Computed values

Sn2P2Se6 [P21/c] / r2SCAN with spin–orbit coupling (remark: The undoped crystal's own electrons and holes change the coefficient by 10 μV/K or more up to 10¹⁸ per cm³ at 900 K, and the second set's often at heavier doping and lower temperature too. Those values hang on the gap, and on giving electrons and holes the same relaxation time. r2SCAN usually makes a gap too narrow. HSE06 gives these bands a gap of 1.67 eV) / intrinsic thermopower at 600 K with a scattering rate proportional to the density of states -890 μV K⁻¹
wurtzite GaSb / r2SCAN with spin–orbit coupling (remark: The undoped crystal's own electrons and holes change the coefficient by 10 μV/K or more up to 10¹⁹ per cm³ at 600 K and up to 10¹⁹ at 900 K, and the second set's often at heavier doping and lower temperature too. Those values, of which some even have their sign reversed, hang on the gap, and on giving electrons and holes the same relaxation time. r2SCAN usually makes a gap too narrow. HSE06 gives these bands a gap of 0.50 eV) / intrinsic thermopower at 300 K with a scattering rate proportional to the density of states -67 μV K⁻¹